Calculated properties

Ba2MgSeO6 (311) [Fm-3m] / r²SCAN (remark: may be polar) / surface formation energy: 1.13 J m-2
MgZnS2 [I-42d] / r2SCAN+rVV10 / calculated density: 3.06 g/cc / formation energy ΔEcp relative to the most competing phases: 42 meV per atom / cohesive energy: 3.71 eV/atom
Ge2Te3 [P-31m] / rev-vdW-DF2 / mean atomic volume: 29.5 Å3/atom
FeAl15Sb12As4 [R3m] / r2SCAN+rVV10 / maximum atomic magnetic moment μ_max: 3.05 μB / spontaneous magnetization: 0.04 T
Pb5Hf5O14 [P1] / r2SCAN+U+rVV10 / formation energy per atom: -2.73 eV/atom
Ni7Ge4 (112) [Imm2] / r²SCAN / E_ads(O) from r2SCAN: 0.42 eV / E_ads(N) from r2SCAN: 0.56 eV / E_ads(N) − E_ads(O) (r2SCAN): 0.14 eV
TaBO4 [I41/amd] / r²SCAN / net magnetic moment μ: 0.00 μB per atom
perovskite TlCrO3 (121) / r2SCAN+U (remark: with the H2O split) / Ead of H2O on a metal(loid) cation: -1.58 eV / H2O adsorption energy minus NH3 adsorption energy on a metal/metalloid cation: -0.08 eV
Si3C [P-4m2] / r²SCAN / mean atomic volume: 14.7 Å3/atom
InRe4C14O14I3 (101) [P-1] / r2SCAN+rVV10 (remark: perhaps lowered by a distortion) / surface formation energy: 0.06 J m-2
Sr2BiO4 [Pbam] / r²SCAN / rigidity modulus: 48 GPa / Young's modulus: 124 GPa
YFeW2O8 (010) [P-1] / r2SCAN+U / Ead of H2O on a metal(loid) cation: -0.96 eV / Ead of NH3 on a metal(loid) cation: -1.05 eV / H2O adsorption energy minus NH3 adsorption energy on a metal/metalloid cation: 0.09 eV
ZnAlAsS [Pmn21] / r2SCAN+rVV10 / net magnetic moment μ: 0.00 μB per atom
zirconium(IV) nitride [Pnma] / derived from a search for surface states (r2SCAN) (remark: may differ on a face or cut of like energy) / bulk bandgap retention at the surface with a semilocal functional: 100 %
Rh5Al2As [Pbam] / r²SCAN / rigidity modulus: 86 GPa / Young's modulus: 228 GPa
Mn11Ge8 (001) [Pnma] / RPBE (remark: on (001), next to Ge and Mn) / RPBE energy barrier for dissociative chemisorption of N2(g): 1.39 eV / DFT-RPBE N2 dissociation barrier relative to the adsorbed molecule: 1.62 eV / RPBE transition-state energy for N2 dissociation: 1.386 eV / RPBE energy of N2 fragments coadsorbed on neighboring sites: 0.92 eV